DFT results

ordered Sn$_{0.5}$Si$_{0.5}$O$_2$ [No. 65], +3% equibiaxial strain in (010) by WC → energy relative to the unstrained structure 36.65 meV per atom, direction-averaged in-plane stress σ$_{ip}$ (positive for tension) 17.93 GPa
Mg3BN3 [P4/mmm], -2.4% uniaxial strain along [110] by GGA-PBEsol → energy relative to the unstrained structure 3.166 meV per atom, uniaxial stress (tension positive) -4.018 GPa
ordered K$_{0.5}$Na$_{0.5}$TlI$_2$ [No. 10], +3% uniaxial strain parallel to [100] by GGA-PBEsol → energy relative to the unstrained structure 1.306 meV per atom, uniaxial stress (tension positive) 0.362 GPa
CaZrGeO5 [C2/c], -1.6% biaxial strain in the (001) plane by r2SCAN+SOC → energy relative to the unstrained structure 4.688 meV per atom, direction-averaged in-plane stress σ$_{ip}$ (positive for tension) -3.574 GPa